CaZnPN (space group P4/nmm), using the CaNiPN cell parameters
functional: r2SCAN
mean density of states in a window of roughly ±0.2 eV centred on EF: 0.139 states/eV per atom

SrVO2 (space group R-3m), using the CaVO2 cell parameters
functional: MS-B86bl
mean density of states in a window of roughly ±0.2 eV centred on EF: 0.734 states/eV per atom
mean carrier speed at the Fermi energy: 0.597 10⁵ m/s
spin polarization P close to the Fermi level: 92.09 %
max. atomic spin moment ms: 2.499 μ_B

ScGa2 (space group P6/mmm)
functional: PBEsol
mean density of states in a window of roughly ±0.2 eV centred on EF: 0.401 states/eV per atom
mean carrier speed at the Fermi energy: 5.570 10⁵ m/s
Drude ħω_p (rms average over x, y and z): 4.761 eV
basal-plane Drude plasma energy ħω_p: 4.183 eV
Drude ħω_p (c-axis component): 5.746 eV
product of resistivity and electron mean free path, averaged over directions: 14.18 10⁻¹⁶ Ω m²

TaPt2S3Se3 (space group P3m1), -0.8% [1-100] uniaxial strain
functional: LDA
mean density of states in a window of roughly ±0.2 eV centred on EF: 0.258 states/eV per atom